Computed values

According to MS2, ordered Mg$_{0.5}$Zn$_{0.5}$O in Pmc2$_1$ (remark: doubtful: it includes the strain energy of another functional's geometry) has a ΔE$_f$ of -2.02 eV per atom. At the Stillinger-Weber (force field) level, ordered Hg$_{0.5}$Zn$_{0.5}$Se$_{0.5}$Te$_{0.5}$ in R3m shows an average volume per atom of 28.2 Å^3/atom. According to DFT (PBEsol), a (001)-oriented surface of arsenopyrite-type RuSbTe (9.1 Å slab) has a workfunction of 4.65 eV. At the SevenNet-l3i5 (machine-learned potential) level, a (11$\bar{2}$0)-oriented surface of AlBAs$_2$ in R3m (9.2 Å slab) shows a specific surface energy of 0.39 J/m². At the DFT (PBEsol) level, a (100)-oriented surface of CoNiGeSi in P2$_1$ (4.5 Å slab) shows a specific surface energy of 1.21 J/m². According to optB88-vdW, a (110)-oriented surface of zincblende Sn$_{0.5}$Ge$_{0.5}$ (hydrogen-terminated film, 6.6 Å thick) has an E$_{vac}$ − E$_{VBM}$ of 4.88 eV. According to revPBE, gallium substituting for cobalt in RuCo$_2$NiSi$_8$ in P4/mmm (site fraction 1/4) has a near-Fermi-level density of states (DOS, window half-width ≈ 0.4 eV) of 0.294 states/eV per atom. At the PBEsol+SOC level, bcc indium shows a near-Fermi-level density of states (DOS, window half-width ≈ 0.2 eV) of 0.470 states/eV per atom and an average Fermi velocity of 14.33 10⁵ m/s.